DFT results

r²SCAN + SOC run on CaSn4Te5 (#71), conduction-band electrons (remark: The undoped crystal's own electrons and holes change the coefficient by 10 μV/K or more up to 10¹⁸ per cm³ at 600 K and up to 10¹⁹ at 900 K, and the second set's often at heavier doping and lower temperature too. Those values, of which some even have their sign reversed, hang on the gap, and on giving electrons and holes the same relaxation time. r2SCAN usually makes a gap too narrow. HSE06 gives these bands a gap of 0.40 eV) finished: peak thermoelectric power factor per relaxation time at 300 K = 14 ×10¹⁰ W/(m K² s), peak thermoelectric power factor per relaxation time at 600 K = 54 ×10¹⁰ W/(m K² s), peak thermoelectric power factor per relaxation time at 900 K = 110 ×10¹⁰ W/(m K² s)